tetragonal strontium titanate (I4/mcm, No. 140), Na-Na pair (NaSr–NaSr), charge -1, spin 1/2, about C1 symmetry, nucleus: Sr with 12 O at 2.59 to 2.93 Å, 2.79 Å from the atom with the most spin by PBEsol on HSE06 geometries (remark: this charge is never the stable one; some of the distortion may be the host's own) -> C$_Q$(⁸⁷Sr) -4.04 MHz, Voronoi spin population of the atom -0.002 electrons